[r²SCAN+rVV10] NH2/NH-terminated amorphous Si3N4 (4.3 NH2/nm², 4.3 NH/nm²), reaction N-[C6H12BO2]* + Hf(NMe2)4 → N-Hf(NMe2)3* + [C6H12BO2]NMe2 (Hf(NMe2)4 = tetrakis(dimethylamido)hafnium) at a full inhibitor layer of pinacolborane (bound by HBpin + H* → BC6H12O2* + H2; 1.7 per nm²), less one molecule per cell,, 1.16 nm² of surface per supercell (remark: one patch of a glass that a learned potential made; the slab has a lower form): Bader charge of the reacting B atom at the transition state = 2.35 e, Bader charge of the reacting Hf atom at the transition state = 2.48 e
[r²SCAN+rVV10] amorphous Al2O3 with 7.2×10¹⁴ OH/cm², reaction O-[C6H12BO2]* + MoO2Cl2 → O-MoOCl2(O[C6H12BO2])* at a full inhibitor layer of pinacolborane (bound by HBpin + H* → BC6H12O2* + H2; 2.7 per nm²), less one molecule per cell,, 1.11 nm² of surface per supercell (remark: one patch of a glass that a learned potential made; the slab has a lower form): Bader charge of the reacting B atom at the transition state = 2.40 e, Bader charge of the reacting Mo atom at the transition state = 2.61 e